GGA-PBEsol predicts that PbHg2Zn2S5 in Imm2 (at the lattice parameters of CdHg2Zn2S5) has a conduction-band effective mass of 0.41 mₑ. AM05 gives LaSiGeTaO8 in I-4m2 ((100) plane strained biaxially by +0.75%) (remark: doubtful) a conduction-band effective mass of 2.09 mₑ. rev-vdW-DF2 predicts that YSc2Ga2N5 in Immm (remark: doubtful) has a conduction-band effective mass of 0.50 mₑ. GGA-PBEsol predicts that BaSrHf2O6 in P4/mmm has a conduction-band effective mass of 0.46 mₑ. GGA-PBE predicts that SnSi3O8 in Imm2 has a conduction-band effective mass of 0.35 mₑ. GGA-PBE gives SnC3O8 in C2 a conduction-band effective mass of 0.67 mₑ. PBE+D3(BJ) gives WMo3S6Se2 in Cm (remark: doubtful) a conduction-band effective mass of 0.55 mₑ. LDA predicts that GeSiP2 in P3m1 (at a pressure of 1 GPa) (remark: doubtful) has a conduction-band effective mass of 0.44 mₑ. GGA-PBEsol gives MgCd2ZnTe4 in Cm (sheared by +3% between the [100] and [010] axes) a conduction-band effective mass of 0.09 mₑ. vdW-DF gives ScAlO3 in R32 (+1% uniaxial strain parallel to [0001]) (remark: doubtful) a conduction-band effective mass of 2.00 mₑ. GGA-PBE predicts that K3TaNb2O9 in Cm ((100) plane strained biaxially by +1%) has a conduction-band effective mass of 0.63 mₑ. PBE+D3(BJ) predicts that Al4Te2SeS in P3m1 has a conduction-band effective mass of 0.44 mₑ. GGA-PBEsol gives Na3LiAl4O8 in C2 (on the lattice of LiCu3Al4O8) a conduction-band effective mass of 0.44 mₑ. PBEsol+D3 gives spinel CdAl2S4 a conduction-band effective mass of 0.45 mₑ. GGA-PBE gives Ca4ZnO5 in I4/mmm a conduction-band effective mass of 0.47 mₑ. GGA-PBE gives ZnO in P63mc a conduction-band effective mass of 0.13 mₑ. In experiments on ZnO (wurtzite, P63mc), the electron mass is 0.28 m_e (isotropic). LDA predicts that PbZnSSe in R3m has a conduction-band effective mass of 0.50 mₑ. LDA predicts that CsPt2Se3 in R-3m ((10-10) plane strained biaxially by +1%) (remark: doubtful) has a conduction-band effective mass of 0.36 mₑ. GGA-PBE gives K2TaNbO6 in P4mm (-0.75% uniaxial strain parallel to [100]) (remark: doubtful) a conduction-band effective mass of 0.42 mₑ. r²SCAN predicts that Ba2ZrTiO6 in P4/mmm (+1% uniaxial strain along [001]) has a conduction-band effective mass of 0.68 mₑ. GGA-PBE gives Al2PAs in R3m ((0001) plane strained biaxially by -1%) a conduction-band effective mass of 0.33 mₑ. LDA predicts that ZrPtS4 in P2/m ((100) plane strained biaxially by -1.5%) (remark: doubtful) has a conduction-band effective mass of 0.38 mₑ. GGA-PBEsol predicts that Li2BiSbO6 in R3 has a conduction-band effective mass of 0.50 mₑ. r²SCAN gives HfGe5N8 in I-4 a conduction-band effective mass of 0.23 mₑ.